[PBE0-D3(BJ)//ωB97X-D3(BJ)] gas-phase ion-pair formation e⁻ + NbO(OH)(OiPr)2 → Nb(OH)(OiPr)2⁺ + O⁻ + e⁻ (remark: not checked against measurements): thermochemical threshold energy at 0 K = 11.85 eV
[B2GP-PLYP-D3(BJ)//ωB97X-D3(BJ)] the gas-phase ion-pair formation e⁻ + Cu(nacnac)(C2H4) → Cu(C2H4)⁻ (as loosely held pieces) + nacnac⁺ (rearranged) + e⁻, nacnac: N,N'-dimethyl-2,4-pentanediiminato (remark: not checked against measurements): thermochemical threshold energy at 0 K = 8.41 eV
[ωB97M-V//ωB97X-D3(BJ)] gas-phase dissociative ionization e⁻ + BMe3(thf) → BMe2(thf)⁺ + CH3 + 2 e⁻, thf: tetrahydrofuran (remark: not checked against measurements): thermochemical threshold energy at 0 K = 8.03 eV
[r2SCAN-D4//ωB97X-D3(BJ)] gas-phase dissociative ionization e⁻ + Co(vtms)(CO)2(NO) → Co(CO)2(NO) + SiMe3(vinyl)⁺ + 2 e⁻, vtms: vinyltrimethylsilane (remark: not checked against measurements): thermochemical threshold energy at 0 K = 10.27 eV
[r2SCAN-D4//ωB97X-D3(BJ)] the gas-phase dissociative ionization e⁻ + SbCl2(OtBu) → SbCl2 + OtBu⁺ (rearranged) + 2 e⁻ (remark: not checked against measurements): thermochemical threshold energy at 0 K = 8.87 eV
[r2SCAN-D4//ωB97X-D3(BJ)] the gas-phase dissociative electron attachment e⁻ + NbCl5(PMe3) → NbCl4(PMe3) + Cl⁻ (remark: not checked against measurements): thermochemical threshold energy at 0 K = -0.40 eV
[CCSD(T)//ωB97X-D3(BJ)] gas-phase reaction e + GeCl3(O2CH) → GeCl3 + O2CH⁺ + 2e with rearrangement of the cation (remark: not checked against measurements): thermochemical threshold energy at 0 K = 11.47 eV
[CCSD(T)//ωB97X-D3(BJ)] gas-phase ion-pair formation e⁻ + Ni(CO)2(CNMe) → Ni(CO)2⁺ + CNMe⁻ (as loosely held pieces) + e⁻, CNMe: methyl isocyanide (remark: not checked against measurements; some of this molecule's thresholds have a large triples correction): thermochemical threshold energy at 0 K = 9.70 eV
[PBE0-D3(BJ)//ωB97X-D3(BJ)] the gas-phase dissociative ionization e⁻ + ScCp2Br → ScCp2⁺ + Br + 2 e⁻ (remark: not checked against measurements): thermochemical threshold energy at 0 K = 9.49 eV
[r2SCAN-D4//ωB97X-D3(BJ)] gas-phase dissociative ionization e⁻ + SeH(NHtBu) → Se(NHtBu) + H⁺ + 2 e⁻ (remark: not checked against measurements): thermochemical threshold energy at 0 K = 16.24 eV
[CCSD(T)//ωB97X-D3(BJ)] dissociative ionization of gaseous ZnCl(OAc) to ZnCl⁺ + OAc + 2e⁻ by electron impact (remark: not checked against measurements): thermochemical threshold energy at 0 K = 13.51 eV
[r2SCAN-D4//ωB97X-D3(BJ)] gas-phase ion-pair formation e⁻ + ZrCl(NMe2) → ZrCl⁻ + NMe2⁺ (rearranged) + e⁻ (remark: not checked against measurements; a ground state's spin is unsure): thermochemical threshold energy at 0 K = 8.92 eV
[ωB97M-V//ωB97X-D3(BJ)] gas-phase dissociative ionization e⁻ + Mo(vtms)(CO)5 → Mo(CO)5 + SiMe3(vinyl)⁺ + 2 e⁻, vtms: vinyltrimethylsilane (remark: not checked against measurements): thermochemical threshold energy at 0 K = 10.35 eV
[PBE0-D3(BJ)//ωB97X-D3(BJ)] gas-phase dissociative electron attachment e⁻ + Co(CO)2(NO)(NMe3) → Co(CO)2(NO)⁻ + NMe3 (remark: not checked against measurements): thermochemical threshold energy at 0 K = -0.67 eV
[CCSD(T)//ωB97X-D3(BJ)] the gas-phase dissociative ionization e⁻ + Hnacnac → CH3NHC(CH2)CHC(CH3)NCH3 + H⁺ + 2 e⁻, parent molecule: N,N'-dimethyl-2,4-pentanediimine (enamine): thermochemical threshold energy at 0 K = 17.34 eV
[CCSD(T)//ωB97X-D3(BJ)] the gas-phase dissociative electron attachment e⁻ + AcOnBu → CH3C(O)OCH2⁻ + nPr, parent molecule: butyl acetate (remark: not checked against measurements): thermochemical threshold energy at 0 K = 3.24 eV
[PBE0-D3(BJ)//ωB97X-D3(BJ)] gas-phase dissociative ionization e⁻ + Ti(OMe)4(OMe2) → Ti(OMe)3(OMe2) + OCH3⁺ (rearranged) + 2 e⁻ (remark: not checked against measurements): thermochemical threshold energy at 0 K = 11.10 eV
[B2GP-PLYP-D3(BJ)//ωB97X-D3(BJ)] reaction WOCl4(py)(g) + e⁻ → WOCl4⁻(g) + C5H5N(g), py: pyridine (remark: not checked against measurements): thermochemical threshold energy at 0 K = -2.33 eV
[PBE0-D3(BJ)//ωB97X-D3(BJ)] gas-phase dissociative electron attachment e⁻ + Cu(acac)(PMe3) → Cu(PMe3) + acac⁻, acac: acetylacetonato (remark: not checked against measurements): thermochemical threshold energy at 0 K = 1.55 eV
[PBE0-D3(BJ)//ωB97X-D3(BJ)] gas-phase dissociative electron attachment e⁻ + PtF(acac) → PtF⁻ + acac, acac: acetylacetonato (remark: not checked against measurements): thermochemical threshold energy at 0 K = 1.60 eV
[ωB97M-V//ωB97X-D3(BJ)] the gas-phase ion-pair formation e⁻ + Ir(NMe2) → Ir⁻ + NMe2⁺ (rearranged) + e⁻ (remark: not checked against measurements): thermochemical threshold energy at 0 K = 7.10 eV
[ωB97M-V//ωB97X-D3(BJ)] the gas-phase dissociative ionization e⁻ + Se(NHMe)(NEtMe) → Se(NEtMe) + NHMe⁺ (rearranged) + 2 e⁻ (remark: not checked against measurements): thermochemical threshold energy at 0 K = 7.94 eV
[B2GP-PLYP-D3(BJ)//ωB97X-D3(BJ)] gas-phase ion-pair formation e⁻ + Si(NMe2)3(OMe) → Si(NMe2)2(OMe)⁻ + NMe2⁺ (rearranged) + e⁻ (remark: not checked against measurements): thermochemical threshold energy at 0 K = 9.02 eV
[B2GP-PLYP-D3(BJ)//ωB97X-D3(BJ)] gas-phase dissociative ionization e⁻ + Rh(NMe2) → Rh + NMe2⁺ (rearranged) + 2 e⁻ (remark: not checked against measurements; a ground state's spin is unsure; an atom's spin-orbit lowering may be too small): thermochemical threshold energy at 0 K = 7.93 eV